Computed values

InGaZnO4 quenched into the amorphous state at 270 K ps⁻¹, In atom (bonded to 6 O at 2.12 to 2.32 Å), defect-free, quenched sample 7 | r2SCAN with semicore states (remark: such values missed their lab check, which had only other elements; a learned potential made the glass) | quadrupole coupling C_Q of ¹¹⁵In: 227 MHz